rev-vdW-DF2 gives atomic P on the Ni/Si-terminated NiSi(010) surface (axes b < a < c, 1.7 P atoms/nm², most stable site) a max. host atom displacement of 0.17 Å and an energy penalty for host lattice deformation of 0.13 eV.